Calculated properties

According to r2SCAN+rVV10, a freestanding (0001)-oriented film of wurtzite AlN (P63mc, 7 cation layers thick) (2×2 cell, 3 OH⁻ on the positive face and 3 H⁺ on the negative face, 1 La substituting Al per 33 Å² cell, dopants in the outermost cation layer of the negative face) (remark: this method missed its lab check; includes a lasting rearrangement of the host) has a ΔE_seg referenced to the film's central layers (negative if exothermic) of -2.237 eV per La. According to hybrid DFT (HSE06), substitutional carbon on the oxygen site in monoclinic zirconium oxide (3-coordinate O site, mean O–Zr bond length 2.09 Å, spin-only moments 1 μB (charge +1) and 0 μB (charge 0), charge 0 in a higher-lying local minimum) (remark: one charge is never the lowest (negative U); such energies were too low in their lab check) has a vertical emission energy for radiative capture of an electron by the defect in charge state +1 of 0.79 eV and a vertical photoionization energy for electron emission from charge state 0 of 2.87 eV. At the r2SCAN with semicore states level, an O atom (bonded to 1 In, 1 Ga and 1 Zn at 1.82 to 2.14 Å) in a-In–Ga–Zn–O with cation ratio In:Ga:Zn = 1:2:1 (undefected host, quenched structure no. 5) (remark: such values missed their lab check; a learned potential made the glass) shows a C_Q (e²qQ/h) of ¹⁷O of 4.75 MHz. At the rev-vdW-DF2 level, the band of the Hf-O stretch of O bonded to two Al and Hf (mixed with the Al-O stretch of O bonded to two Al and Hf; one mode per cell) at the reacting site after the step O-H* + HfCl4 → O-HfCl3* + HCl on hydroxylated α-Al2O3(0001), with 15.3 bridging OH per nm² (1.4 nm² cell) (remark: not checked against measurements; the product may have lower forms) shows an IR intensity per cell from the dynamic dipole normal to the surface of 110 km/mol. At the rev-vdW-DF2 level, one magnesium atom incorporated on the scandium sublattice in the outermost plane of the scandium-terminated (010) face of ScSi (lattice constants c < a < b) (remark: this method missed its lab check on pure metals; reference state: run without spin, though it may be magnetic) shows an E_seg (vs. equivalent site 4.8 Å deep, negative when this site is preferred) of -0.56 eV. At the HSE06 on r2SCAN+rVV10 geometries level, HfO2 in the orthorhombic Pbcn structure with 6.25% La and 6.25% Nb substitution on the cation sublattice (polar-phase (001) in-plane lattice, ε∥ = -2%, this phase in its lowest-energy epitaxial orientation, single quasirandom Hf28La2Nb2O64 supercell) (remark: not checked against measurements) shows a ΔE_HOMO relative to the polar Pca2_1 film, aligned at the anions of -0.32 eV and a CBM relative to the polar Pca21 film's CBM, anion-aligned of 0.09 eV. According to HSE06 (partly with r2SCAN force constants) + T-matrix and Boltzmann transport, substitutional iridium on the zinc site in IGZO (space group R3m) (ordered host, defect charge +3, defect density 1E20/cm³, carrier scattering of phonons omitted, direction-averaged) (remark: the same calculation in r2SCAN missed its lab check on dopants that give free carriers; the defect's scattering is probably a little low; the real, disordered material conducts heat much less well) has a κ_lat(200 K) of 25.0 W/(m·K), a κ_lat(400 K) of 12.5 W/(m·K) and a κ_lat(600 K) of 8.53 W/(m·K). According to r2SCAN+rVV10, one NH3 molecule in hydrogenated a-SiCN containing 21 atom % H (Si46N32C26H28 supercell) (at one cell's bottleneck, in a ring of 10 Si, 6 C and 4 N atoms, centred 1.79 Å from the nearest atom of the undisturbed glass, closest contact H to N 1.85 Å) (remark: the glass is a bond-switching model; for the intact gas, which may also react with the glass) has a distance covered in the barrier-crossing hop of 6.0 Å, a greatest start-to-end displacement of an atom of the glass matrix in the activated hop of 1.2 Å, a barrier height of that single hop above the higher of its two minima, at coarser numerical settings of 1.66 eV and a single-jump Ea from the more stable side (coarser settings) of 2.04 eV. According to hybrid DFT (HSE06), substitutional hafnium on the magnesium site in rock-salt magnesium monoxide (charge 0, spin 1, about C2h symmetry, nucleus: O with 6 Mg at 2.07 to 2.11 Å, 4.74 Å from the atom with the most spin, mean of 4 alike) has a ¹⁷O isotropic hyperfine coupling constant of -4.21 MHz, an anisotropic ¹⁷O hyperfine coupling constant b (A∥ = a + 2b) of -0.14 MHz, a CQ(¹⁷O) of 0.39 MHz, an asymmetry of the EFG tensor of 0.04, a Voronoi atomic spin population ρ of 0.003 electrons and a l = 0 projected spin population in the atom's PAW sphere of 0.001 electrons. At the r2SCAN + transition-state theory with a kT/h prefactor level, an O vacancy near the interface of SiO2 on Si(110) (5.0 Å into the amorphous SiO2 from interface 1, total charge 0, reaction: Si-Si + a free H atom → Si• + H-Si, or a bridge of H) (remark: one path at one site in one model; not checked against measurements) shows a base-10 logarithm of the zero-point-corrected forward rate in s⁻¹ at 125 °C of -0.4, a base-10 logarithm of the zero-point-corrected forward rate in s⁻¹ at 400 °C of 5.3, a log10 of the backward rate constant in s⁻¹, including ZPE correction, at 125 °C of -16.9 and a log10 of the backward rate constant in s⁻¹, including ZPE correction, at 400 °C of -4.5. According to DFT (r2SCAN), N substituting for O, with H added, near the a-Al2O3/a-InGaZnO4 interface (d_int = 2.5 Å (in a-InGaZnO4, from interface #1)) (remark: one site in one model; includes a wider rearrangement of the stack; the passivant doesn't stay bonded at the defect; an unsure charge correction; not checked against measurements) has an energy of reaction for passivation, atoms referenced to H2 molecules, Fermi energy at midgap of a-InGaZnO4 (negative = exothermic) of -1.42 eV. At the r2SCAN+rVV10 level, the band of the antisymmetric deformation of CH3 bonded to C (8 modes per cell) at the reacting site after the step SiH3(NiPr2) → SiH3* + NiPr2* on pristine Mo(110) (1.1 nm² supercell) (remark: such values missed their lab check in r2SCAN+rVV10; the product may have lower forms) shows a minimum harmonic wavenumber among the band's modes of 1438 cm⁻¹ and a highest harmonic normal-mode frequency within the band of 1493 cm⁻¹. At the DFT-LDA level, perovskite BaTiO3 with Ba partly replaced by 1 La and 1 K in 8 formula units (lowest-energy configuration found, relaxed at zero stress, space group Cm, pseudocubic axes a ≤ b ≤ c, single domain, clamped, 0 K) (remark: the same calculation in r2SCAN+rVV10 missed its lab check; seems to include a switch that may be irreversible; the cell is polar, so this may be a frozen ferroelectric's response) shows an effective dielectric constant along the b axis over a ±1 MV/cm field range of 253, an induced polarization along b at 1 MV/cm (stiffer sense) of 8.56 μC/cm2, a charged energy density for a b-axis field of 1 MV/cm with the dielectrically stiffer polarity of 3.64 J/cm³, a P_ind along b at 1 MV/cm (softer field polarity) of 36.04 μC/cm2 and a stored energy density U under an electric field of 1 MV/cm in the more polarizable sense along b of 3.91 J/cm³. At the ωB97M-V//r2SCAN+rVV10 level, the ligand transfer F* + SiBr(CH3)3 → Br* + SiF(CH3)3, which hands Br to a top La atom (originally bonded to 9 F) on (0001) facet of LaF3 (surface unit cell of 1.33 nm²) (remark: r2SCAN+rVV10 missed its lab check on barriers; a more strongly bound state lies off this path; includes a rearrangement after desorption) shows an Ea,overall (largest rise from any state to a later one, incl. desorption) of 0.70 eV. At the RPBE//r2SCAN+rVV10 level, the reaction 1/2 I2(g) → I(surface) on I-adsorbed Ru(0001) (θ = 1.3 I/nm², initially adsorbate-free surface) (surface unit cell of 0.76 nm²) (remark: r2SCAN+rVV10 missed its lab check) shows a ΔEr averaged over coverage from 0 to this value of -1.87 eV. According to DLPNO-CCSD(T)/CBS//B3LYP-D4 plus ωB97M-V/SMD solvation, the oxidation of GeH3-H at the Ge-H bond by aqueous H2O2 in the presence of HF (extra explicit H2O: 3, etchant: 1 M and preassociated, oxidation: single-step) (remark: this method missed its lab check; B3LYP-D4 and ωB97M-V disagree, so the saddle may be misplaced; ωB97M-V's barriers for Ge and SiGe are far above those from measured etch rates) has a ΔG‡ at 25 °C (maximum rise in G from the reactants or any prior minimum) of 135.6 kJ/mol and a common logarithm of the transition-state theory (TST) rate per bond per second with 1 molar pre-associated etchant at 25 °C of -11.0. At the DFT (r2SCAN) level, an O atom (bonded to 4 Zn; 3.19 Å from the defect) at an O vacancy holding one H (charge +1; as H on metal; the missing O was bonded to 1 Ga and 3 Zn; nearest metals Zn at 1.7 Å, Zn at 2.1 Å, Ga at 2.7 Å, Zn at 2.7 Å and Ga at 3.5 Å) in a-In–Ga–Zn–O with cation ratio In:Ga:Zn = 1:3:6 (remark: not checked against measurements; a learned potential made the glass; without the cell's charged background, about 0.2 eV higher per unit of positive charge; with the core hole its sign may differ) shows an initial-state O 1s core-level shift (CLS) from the mean O binding energy in the defect-free film of 0.56 eV and a change in the atom's initial-state O 1s binding energy on introducing the defect of 0.10 eV. At the PBEsol on r2SCAN geometries level, substitutional osmium on the oxygen site in iridium(IV) oxide (space group P4_2/mnm) (chemical potentials bounded by the elemental phases or spontaneous vacancy formation, competing compounds not considered) (remark: not checked against measurements) shows a dissolution energy of Os from bulk Os (Ir-rich) of 6.15 eV and a dissolution energy of Os from bulk Os (O-rich) of 7.48 eV. According to DFT (PBEsol), polar orthorhombic (Pca21) ZrO2 with Lu on 6.25% of the cation sites and compensating vacancies on 1.56% of the O sites (clamped to the polar phase's (001) plane at -2% biaxial strain, in its own lowest orientation, one quasi-random Zr30Lu2O63 cell) (remark: not checked against measurements) has a smallest pseudocubic lattice constant of 4.960 Å, a length of the middle pseudocubic axis of 5.155 Å and a long-axis lattice parameter of the pseudocubic cell of 5.285 Å. According to HSE06 on r2SCAN+rVV10 geometries, polar orthorhombic (Pca21) Hf0.5Zr0.5O2 with La on 6.25% of the cation sites and W on 3.12% of the cation sites (stress-free, one quasi-random Zr15Hf14La2WO64 cell, uniform polarization reversal with oxygen crossing the cation planes, through Pbcm) (remark: not checked against measurements) has a ferroelectric switching barrier of 170.2 meV per formula unit. According to r2SCAN+rVV10, the reaction Fe* + 2 Cl* + en(g) → Fe vacancy + FeCl2(en)(g) (en = ethylenediamine) at a top Fe atom (originally bonded to 5 Cl) on (10-14) facet of FeCl2 (surface unit cell of 1.50 nm²) (remark: not checked against measurements; includes a rearrangement of the surface; the vacancy's form may be peculiar to r2SCAN+rVV10) has a total reaction energy per atom removed of 0.26 eV. According to DFT (r2SCAN), Ag migration by the vacancy mechanism in NbN (space group P-6m2) (on Nb's site, paired with a vacancy of Nb) has a net Bader charge of the Ag atom in the transition state of 0.26 e, an Ag magnetic moment at the saddle point of 0.02 μ_B, a relaxation volume ΔV_rel at the transition state of -2.0 Å^3, a minimum Ag-N distance at the transition state of 2.19 Å and a minimum Ag-Nb distance at the transition state of 2.53 Å. According to r2SCAN-D4//ωB97X-D3(BJ), the reactant complex of the gas-phase oxidative addition Rh(EtCp) + CH3OH → RhH(CH3O)(EtCp) (S = 1) (remark: not checked against measurements) has an enthalpy relative to the separated reactants at 298 K of -80.1 kJ/mol. At the rev-vdW-DF2 level, As_Se defect in a free-standing 1T-SnSe2 monolayer (remark: not checked against measurements) shows a ΔHf for q = 0 with solid As and solid Se as reservoirs of 1.66 eV. According to DFT (r2SCAN), substitutional magnesium on the gallium site next to substitutional beryllium on the gallium site in wurtzite gallium mononitride (M_tot = 0 μ_B at q = 0, M_tot = 1 μ_B at q = -1) (remark: one charge is never the lowest (negative U); the spin is unsure; one vibration describes it poorly; one charge would lose its carrier to a band; from an extrapolated curve; such values missed their lab check) has a SHR in charge state 0, from the geometry of charge state -1 of 3.5 and a SHR in charge state -1, from the geometry of charge state 0 of 64. At the RPBE on r2SCAN+rVV10 geometries level, the Ru/o-Hf0.5Zr0.5O2/Ru stack in short circuit ((111)-oriented Pca2_1 film, (0001)-oriented metal) (6 cation planes thick, ordered alloy, hcp Ru strained to fit the film, abrupt single-domain model, polarization counted from cubic fluorite, with Mg in place of all the outermost cations and 1 O removed for each outermost cation at its top interface, polarized toward the top interface) (remark: not checked against measurements) shows an Ez in the film (+z along the out-of-plane polarization) of 3.9 MV/cm. According to r2SCAN+rVV10, one Kr atom in Sc2O3 in the amorphous state (at one cell's bottleneck, in a ring of 5 Sc and 5 O atoms, centred 1.16 Å from the nearest atom of the undisturbed glass, closest contact Kr to O 2.52 Å, at the transition state) (remark: a learned potential made the glass; bonds of the glass change; a lower path may be missing) has a highest harmonic eigenfrequency of the guest with the glass immobilised of 210 cm⁻¹ and a 2nd highest harmonic eigenfrequency of the guest with the glass immobilised of 180 cm⁻¹. At the RPBE//rev-vdW-DF2 level, the splitting of adsorbed Ti(CH3)Cl3 into adsorbed Ti(CH2)Cl3 and one hydrogen adatom on Al-terminated Al3Ti(110) with aluminum predeposited at an areal density of 17.1 atoms/nm² (1.4 nm² surface supercell) (remark: DFT didn't follow the whole path) shows a transition-state energy referenced to the vapour-phase reactant of 1.04 eV. According to DFT (r2SCAN), antipolar orthorhombic (Pbca) ZrO2 with Ba on 6.25% of the cation sites and compensating vacancies on 3.12% of the O sites (clamped to the polar phase's (001) plane at -2% biaxial strain, in its own lowest orientation, one quasi-random Zr30Ba2O62 cell) (remark: not checked against measurements) has a smallest pseudocubic lattice constant of 4.971 Å, a length of the middle pseudocubic axis of 5.224 Å and a long-axis lattice parameter of the pseudocubic cell of 5.330 Å. According to PBEsol ΔSCF on r2SCAN+rVV10 geometries, a surface Si atom (bonded to 3 Si, and to F of the adsorbate; level with the adsorbate-free surface's top heavy atom) beside reacted NF3 (split into F2HN (with H from the slab, with no bond to the surface) and F (on Si)) on Si(110), with one H on each top Si atom (coverage 0.80 per nm²) (remark: other products may be lower) has a Si 2p3/2 BE (vs. E_vac of the adsorbate-free surface, one-point calibration to experiment) of 105.15 eV and a Si 2p3/2 core-level shift with respect to the substrate line of 1.12 eV. According to ωB97M-V//r2SCAN+rVV10, the reaction Ga(C2H5)3(g) → Ga(C2H5)2* + C2H5* (dissociative adsorption) at two atoms of one trimer (bare As and bare As) on clean InAs(111)B-2×2 (1.92 nm² cell) (remark: not checked against measurements) has an adsorption energy of the reactant before it reacts (negative values mean binding) of -0.96 eV and an energy of the product at the best site found, relative to the separated reactants of -1.49 eV. At the DD-PBE0 on HSE06 geometries level, substitutional palladium on the titanium site in rutile titanium(IV) oxide (charge -2, spin 1, about D2h symmetry, nucleus: Ti with 6 O at 1.86 to 2.01 Å, 2.93 Å from the atom with the most spin, mean of 2 alike) (remark: hardly checked against measurements for such a metal; the orbital term is left out, and may be large) shows a dipolar hyperfine constant T for ⁴⁷Ti (A∥ = a_iso + 2T) of 0.15 MHz.